Simulation summary

When Li2ZrMoO6 (R3) (+1.5% shear strain between [11-20] and [0001]) is calculated with DFT-PBE (remark: doubtful), the effective mass of electrons is 1.63 mₑ.

We ran DFT-PBE on ScCu3Ga2O6 (C2/m) and found that its effective mass of electrons is 0.58 mₑ.